DFT results

Calculations on ZrSc2Cs2S6 in C2/m, No. 12 with r²SCAN+rVV10 yield an elastic constant (C11) of 93.1 GPa, an elastic constant (C12) of 27.5 GPa, an elastic constant (C13) of 17.9 GPa, an elastic constant (C22) of 96.1 GPa, an elastic constant (C23) of 20.0 GPa and an elastic constant (C33) of 80.2 GPa.
Calculations on MnSbS2Br in C2/m, No. 12 with r²SCAN+rVV10 yield an elastic constant (C11) of 66.1 GPa, an elastic constant (C12) of 34.0 GPa, an elastic constant (C13) of 18.8 GPa, an elastic constant (C22) of 98.9 GPa, an elastic constant (C23) of 28.9 GPa and an elastic constant (C33) of 65.0 GPa.
With r2SCAN meta-GGA, we obtain for NaGeTaO5 in C2/c, No. 15 an elastic constant (C11) of 92.7 GPa, an elastic constant (C12) of 68.3 GPa, an elastic constant (C13) of 47.8 GPa, an elastic constant (C22) of 223 GPa, an elastic constant (C23) of 69.9 GPa and an elastic constant (C33) of 226 GPa.
Calculations on GaSnSe2 in I4/mcm with r²SCAN+rVV10 yield an elastic constant (C11) of 68.3 GPa, an elastic constant (C12) of 32.4 GPa, an elastic constant (C13) of 18.0 GPa, an elastic constant (C33) of 89.2 GPa, an elastic constant (C44) of 10.9 GPa and an elastic constant (C66) of 8.2 GPa.
With r2SCAN meta-GGA, we obtain for ordered Ba1.5Sr0.5Sn in Ibam, No. 72 an elastic constant (C11) of 26.6 GPa, an elastic constant (C12) of 16.0 GPa, an elastic constant (C13) of 8.0 GPa, an elastic constant (C22) of 44.8 GPa, an elastic constant (C23) of 16.5 GPa and an elastic constant (C33) of 35.2 GPa.
Calculations on ScZr3In4 in P4/mmm with r2SCAN meta-GGA yield an elastic constant (C11) of 155 GPa, an elastic constant (C12) of 54.9 GPa, an elastic constant (C13) of 68.4 GPa, an elastic constant (C33) of 141 GPa, an elastic constant (C44) of 77.2 GPa and an elastic constant (C66) of 37.1 GPa.
With r2SCAN meta-GGA, we obtain for Sn2Gd2O7 in Fd-3m, No. 227 an elastic constant (C11) of 321 GPa, an elastic constant (C12) of 116 GPa and an elastic constant (C44) of 96.0 GPa.
Calculations on Ga4TeSe3 in P63mc with r²SCAN+rVV10 yield an elastic constant (C11) of 96.7 GPa, an elastic constant (C12) of 25.4 GPa, an elastic constant (C13) of 10.1 GPa, an elastic constant (C33) of 32.6 GPa and an elastic constant (C44) of 9.4 GPa.